hydroxylated m-ZrO₂(1̄11) slab with 4.5 bridge-bonded OH per nm² of surface, surface Zr atom (bonded to 6 O, and to Cl of the adsorbate; 1.6 Å below the adsorbate-free surface's top heavy atom) beside the adsorbed product of the step O-H* + SiH2Cl2 → O-SiH2Cl* + HCl, coverage 0.75 per nm²; HSE06 ΔSCF on r2SCAN+rVV10 geometries (remark: its lab check passed, but had no case like this; the product may have lower forms; less sure for a transition metal in a compound); XPS chemical shift of Zr 3d5/2 from the substrate component: 0.00 eV